Simulation summary

| Crystal | Symmetry | System | Method | Remark | Result | expt. |
|---|---|---|---|---|---|---|
| FeCoPtMn₅ | Pmm2, No. 25 | constrained to the FeCoPtNi₅ lattice | PBEsol | doubtful | net magnetic moment μ 0.2 μB/atom | - |
| baddeleyite TiO₂ | - | uniaxially strained by +3% along [010] | PBEsol | - | calculated lowest direct bandgap 2.257 eV | unstrained TiO2 (anatase, I41/amd): smallest direct gap = 3.5 eV |